crystal & case & functional & remark & Arrhenius activation energy of the reaction from the adsorbed state (250 °C) [eV] & log10 of the rate constant of the reaction from the adsorbed state in s⁻¹ (250 °C) & log10 of the reverse rate constant in s⁻¹ (250 °C) & log10 of the reaction probability per collision (250 °C) \\
\hline
amorphous SiO2 with 4.1 OH per nm² & reaction O-H* + Ru(dmbd)(CO)3 → O-Ru(CO)3(dmbd·H)* (Ru(dmbd)(CO)3 = tricarbonyl(2,3-dimethylbutadiene)ruthenium) at a full inhibitor layer of (dimethylamino)trimethylsilane (bound by SiMe3(NMe2) + H* → SiC3H9* + C2H7N; 2.8 per nm²), 1.45 nm² cell, gas at 10 Pa & transition-state theory on HSE06-D3(BJ)//r²SCAN+rVV10 & not checked against measurements; a higher saddle may lie on the way; one patch of a glass that a learned potential made; the slab has a lower form; with estimated vibrations & 3.78 & -25.3 & -2.3 & -38.9 \\